Calculations on KLi2P (Pmmn) with BSE on r2SCAN yield a linear dichroism at the P 1s absorption edge of 0.31 Mb and a redshift of the first phosphorus K-edge peak from the conduction band onset by the Bethe-Salpeter equation of -0.3 eV.
Calculations on the potassium copper phosphide K₂CuP (Cmcm) with BSE on r2SCAN yield a linear dichroism at the P 1s absorption edge of 0.15 Mb and a redshift of the first phosphorus K-edge peak from the conduction band onset by the Bethe-Salpeter equation of -0.6 eV.